low-density amorphous structure of InGaZnO4 at 5.24 grams per cubic centimetre, In atom (bonded to 6 O; 3.89 Å from the defect) at interstitial H (charge -1; as a hydroxyl; nearest metals Zn at 2.7 Å, In at 2.8 Å, Ga at 2.8 Å, In at 3.0 Å and Zn at 3.1 Å) by HSE06 on r²SCAN geometries (remark: such values missed their lab check, which had only other elements; a learned potential made the glass; metals trap two of the electrons, and in HSE06 such forms are almost never as stable as charge +1; includes a lasting rearrangement of the glass; the sign means little, as η is near 1) → C_Q (e²qQ/h) of ¹¹⁵In 104 MHz